Computed values

silver diffusion along the (11-21)[1-100] symmetric tilt grain boundary in hexagonal close-packed ruthenium was studied in PBEsol (remark: the same calculation in r2SCAN missed its lab check), where its migration energy of the substitutional silver–ruthenium vacancy complex along [1-100] equals 1.75 eV and its migration energy of the substitutional silver–ruthenium vacancy complex along [11-2-6] equals 1.75 eV.
Ag diffusion along the coincidence interface of Ru(0001) with Ti-terminated TiN(111) (matched at 16:13 surface cells, rotated by 13.9°, TiN strained by 0.3% and 0.3%) was studied in r2SCAN (remark: this method missed its lab check; an idealized interface), where its migration energy of the substitutional silver–ruthenium vacancy complex along [2-1-10] equals 2.38 eV and its migration energy of the substitutional silver–ruthenium vacancy complex along [01-10] equals 2.38 eV.